First-principles data

ZnPt2Sc3 (space group No. 123) by DFT (PBEsol) -> K0 122 GPa
Rh2Ti2AsP (space group No. 115), using the Zr2Rh2AsP cell parameters by DD-RSH-CAM -> computed direct band gap 1.393 eV
MgCdO2 (space group R-3m) by PET-MAD-S 1.6 (machine-learned potential) -> directionally averaged lattice thermal conductivity κL at room temperature 8.752 W/mK, lattice thermal conductivity perpendicular to the c axis at room temperature 8.682 W/mK, c-axis lattice thermal conductivity at room temperature 8.890 W/mK, isotopically pure lattice thermal conductivity κ_pure at room temperature, averaged over x, y and z 8.962 W/mK
MoCdN2 (space group No. 194) by hybrid DFT (HSE06) (remark: without LO-TO splitting) -> highest Γ-point phonon frequency 719 cm⁻¹
VHf2CN2 (space group No. 44) by DFT (PBEsol) (remark: not the ground state; doubtful) -> crystal density 11.49 g/cc, mean NN distance 2.157 Å, unit-cell edge length a 3.122 Å, b lattice parameter 4.437 Å, lattice parameter c 9.347 Å, mean V-site bond distance (CN = 6) 2.190 Å
TaCoRh (space group C2/m) by DFT (r2SCAN) (remark: without LO-TO splitting) -> highest Γ-point phonon frequency 261 cm⁻¹
GaN (space group No. 136) by DFT (r2SCAN) -> unit-cell edge length a 5.477 Å, lattice parameter c 3.189 Å, crystal density 5.813 g/cc, mean NN distance 1.920 Å, minimum first-shell distance around Ga 1.920 Å, longest Ga–X distance (X = first-shell neighbor) 1.982 Å; vs experiment: GaN (P63mc): density = 6.15 g/cm³ (298 K)
Ag2SrS2 (space group No. 164) by DFT-LDA -> elastic stiffness coefficient c13 51.25 GPa, elastic stiffness coefficient c33 109.1 GPa, elastic stiffness coefficient c44 25.48 GPa, Poisson's ratio (Hill) 0.329, polycrystalline longitudinal elastic wave velocity vl 4.327 km s⁻¹, polycrystalline transverse sound velocity 2.183 km s⁻¹
KLaGe2O6 (space group Imm2) by DFT (PBEsol) -> computed VBM–CBM gap 0.79 eV
ordered Si1.5Ge1.5N4 (space group No. 166) by r2SCAN+D3(BJ)-ATM -> V/N 9.0 Å³ per atom
ordered Ge0.25Si0.75 (space group No. 156), +1.2% (0001) biaxial strain by LAK -> V/N 21.7 Å³ per atom
CuLiSc4 (space group No. 65) by SCAN+rVV10 (remark: doubtful: a missing or small moment may come from starting with too little spin, or none) -> DOS spin polarization near EF -3.61 %, maximum local spin moment 0.090 μB